DFT results

[PBEsol on rescaled r2SCAN geometries] iridium (Fm-3m), unsupported nanowire of diameter 0.57 nm with its axis along [111], made, 12 atoms per repeat (remark: this method missed its lab check on elements' work functions): workfunction ϕ = 5.13 eV
[rev-vdW-DF2] C adatom layer on RhAl(110) terminated by both Al and Rh atoms, 1.01 nm² cell (remark: the surface itself rearranges; may be far too high, as forms that rebuild the surface were set aside): Φ(θ = 9.9 nm⁻²) = 4.56 eV, average Bader charge per adsorbate at a coverage of 9.9 nm⁻² = -1.47 e
[RPBE on rescaled r2SCAN geometries] nickel monoaluminide (Pm-3m), unsupported nanowire of diameter 1.29 nm with its axis along [100], made, 32 atoms per repeat, as Al16Ni16 (remark: this method missed its lab check on elements' work functions): workfunction ϕ = 4.27 eV
[rev-vdW-DF2] Ni/Si-terminated NiSi(010) surface with an adsorbed CHC layer (lattice constants b < a < c), 1.16 nm² cell (remark: the surface itself rearranges): Φ(θ = 1.7 nm⁻²) = 4.60 eV, average Bader charge per adsorbate at a coverage of 1.7 nm⁻² = -1.90 e, Φ(θ = 3.5 nm⁻²) = 4.23 eV, average Bader charge per adsorbate at a coverage of 3.5 nm⁻² = -1.90 e, Φ(θ = 4.3 nm⁻²) = 4.19 eV, average Bader charge per adsorbate at a coverage of 4.3 nm⁻² = -1.97 e
[RPBE//r2SCAN+rVV10] O-covered Ru(10-10) at a coverage of 4.4 O atoms/nm², starting from the clean surface, 0.92 nm² cell (remark: r2SCAN+rVV10 missed its lab check on level shifts; r2SCAN+rVV10's magnetism here may be an artefact): electronic work function = 5.12 eV, work function change upon surface modification = 0.56 eV
[RPBE//r2SCAN+rVV10] initially bare CoSi2(111), ending in a Si-Co-Si trilayer, after adsorbing 12.8 F per nm², 1.10 nm² cell (remark: a rebuilt layer, which a real surface needn't reach): electronic work function = 6.51 eV, work function change upon surface modification = 1.46 eV
[rev-vdW-DF2] CH3-covered Si-terminated MnP-type RhSi(011) (cell setting b < a < c), 1.58 nm² cell: Φ(θ = 5.1 nm⁻²) = 4.46 eV, average Bader charge per adsorbate at a coverage of 5.1 nm⁻² = -0.64 e, Φ(θ = 6.3 nm⁻²) = 4.41 eV, average Bader charge per adsorbate at a coverage of 6.3 nm⁻² = -0.55 e, Φ(θ = 7.6 nm⁻²) = 4.35 eV, average Bader charge per adsorbate at a coverage of 7.6 nm⁻² = -0.49 e
[rev-vdW-DF2] adlayer of atomic Sc on Sc/Si-terminated ScSi(010) (axes c < a < b), 1.16 nm² cell (remark: at best metastable in rev-vdW-DF2; the program warned about an electronic state): Φ(θ = 12.0 nm⁻²) = 3.33 eV